{"formula": "Zr4MoRu3", "sg": "#123", "xc": "r2SCAN", "nearest-neighbour Zr–Ru distance [angstrom]": 2.80, "nearest-neighbour Zr–Mo distance [angstrom]": 2.86}